Calculated properties

HSE06 hybrid DFT run on CaZn(11-20) slab (space group No. 166), 6.5 Å film (remark: doubtful: it includes the strain energy of another functional's geometry) finished: E_surf = 0.70 J m⁻²
PET-OMat-S (machine-learned potential) run on ZrIn2Al(100) slab (space group No. 139), 4.1 Å film finished: E_surf = 1.14 J m⁻²
HSE06 hybrid DFT run on Cs2HgBr (space group Cmcm), (001) surface, 10.3 Å film (remark: doubtful: it includes the strain energy of another functional's geometry) finished: E_surf = 0.14 J m⁻²
r2SCAN meta-GGA run on BaPdNiGa(11-20) slab (space group No. 160), 8.6 Å film finished: E_surf = 0.92 J m⁻²
HSE06 hybrid DFT run on CaPdSeO6(11-20) slab (space group No. 149), 10.0 Å film finished: E_surf = 1.34 J m⁻²
SevenNet-l3i5 (machine-learned potential) run on YCo2Zn (space group R3m), (11-20) surface, 8.0 Å film finished: E_surf = 1.39 J m⁻²
HSE06 hybrid DFT run on Ag3In(100) slab (space group No. 139), 4.2 Å film (remark: doubtful: it includes the strain energy of another functional's geometry) finished: E_surf = 0.77 J m⁻²
r2SCAN meta-GGA run on Ti3MoC3N (space group R3m), (11-20) surface, 4.5 Å film finished: E_surf = 3.39 J m⁻²
MEAM (force field) run on FeCo3(100) slab (space group No. 139), 5.2 Å film finished: E_surf = 2.31 J m⁻²
DFT (PBEsol) run on Ti3Ni3GeSi2(10-10) slab (space group No. 189), 10.5 Å film finished: E_surf = 2.89 J m⁻²
r2SCAN meta-GGA run on WNi2 (space group Immm), (110) surface, 8.5 Å film finished: E_surf = 2.61 J m⁻²
HSE06 hybrid DFT run on Zr4SnPN2(11-20) slab (space group No. 187), 8.3 Å film (remark: doubtful: it includes the strain energy of another functional's geometry) finished: E_surf = 1.75 J m⁻²